rhombohedral Ti5In2N3 [R-3m, no. 166], Pb_In center, 1 in 8 | r²SCAN-L | density of states within about 0.4 eV of the Fermi level: 0.552 states/eV per atom
trigonal Mo3SnS6Se2 [P3m1, no. 156], Al_Sn center, 1 in 4 | vdW-DF2 | density of states within about 0.4 eV of the Fermi level: 0.101 states/eV per atom
rhombohedral ordered In0.75Al0.25N(11-20) surface [R-3m, no. 166], 8.0 Å film | HSE06 | ionization potential: 4.93 eV
monoclinic ScHf2Zr3N6(010) surface [C2/m, no. 12], 14.4 Å film | PBEsol | surface energy: 3.12 J/m2
cubic Laves phase NbCo2, Ir_Nb center, 1 in 8 | OFR2 | density of states within about 0.4 eV of the Fermi level: 1.389 states/eV per atom | spin polarisation near the Fermi level: -15.72 %
orthorhombic ScNiAl2(001) surface [Cmcm, no. 63], 6.6 Å film | SevenNet-0 (machine-learned potential) | surface energy: 1.54 J/m2
Fe2Ge, slab model of the (110) surface, about 11 Å thick | HSE06 | magnetic moment: 1.88 μB/atom
monoclinic Y5S6(010) surface [C2/m, no. 12], 17.3 Å film | PBEsol | surface energy: 1.51 J/m2